According to hybrid DFT (HSE06), a Sb substitutional paired with a monovacancy in diamond cubic silicon (minimum-energy configuration at every charge state) (remark: the spin is unsure; it may have changed its form) has a (+1/0) transition level above the valence band maximum under -2% biaxial (001) in-plane strain, for the lowest-energy orientation of 0.231 eV.

At the r2SCAN on HSE06 geometries level, a Sn-for-Si substitution paired with a Cu interstitial defect in alpha-quartz silica (charge 0, spin 1/2, about C1 symmetry, nucleus: Cu with 3 O at 1.97 to 2.05 Å, part of the defect, 3.0 Å from the atom with the most spin) (remark: transition-metal guests' couplings missed their lab check; this charge is never the stable one) shows an A_iso(⁶³Cu) of -37.9 MHz and a dipolar ⁶³Cu hyperfine coupling A_dip (A∥ = A_iso + 2A_dip) of -9.49 MHz.

According to RPBE on r2SCAN geometries, Na diffusing by the vacancy mechanism in rhodium aluminide (RhAl) (Pm-3m) (Al-site species + V_Al pair, chemical-potential range cut off by elemental precipitation or spontaneous vacancies, stability against other compounds not imposed) (remark: the same calculation in r2SCAN missed its lab check; an upper bound; diffusion in real samples may be far faster) has a Rh-rich activation energy for diffusion via equilibrium vacancies of 2.05 eV and an Al-rich activation energy for diffusion via equilibrium vacancies of 3.64 eV.

At the DFT (r2SCAN) level, an O atom (bonded to 2 Ga and 1 Zn; 3.24 Å from the defect) at an O vacancy (charge +2; the missing O was bonded to 2 Ga and 1 Zn; nearest metals Ga at 1.8 Å, Zn at 2.4 Å, Ga at 2.5 Å, Ga at 3.2 Å and Ga at 3.5 Å) in gallium zinc oxide (amorphous, 5 Ga per 1 Zn) (remark: such values missed their lab check; a learned potential made the glass) shows a ¹⁷O NMR quadrupolar coupling parameter C_Q of 4.62 MHz and an electric-field-gradient (EFG) asymmetry η of 0.27.